PET-OMat-S (machine-learned potential) gives AgCuAl₃ (I4mm) a softest optical mode frequency at q = 0 (negative if unstable) of 42.27 1/cm.

HSE06 hybrid DFT predicts that a (11-20) surface slab of Ir₂CoAl (with a thickness of about 8 Å) has a magnetization M of 0.52 μB/atom.

DFT-LDA gives Co₂Ge₃O₈ (C2/m) a magnetization M of 0.46 μB/atom.

r2SCAN meta-GGA gives B(N) (site 3 of 5) in Ti₄Mo₄C₃N₅ (P3m1) (with 20% boron) a density of electronic states g(E) within roughly 0.4 eV on either side of the Fermi level of 0.563 states/eV per atom.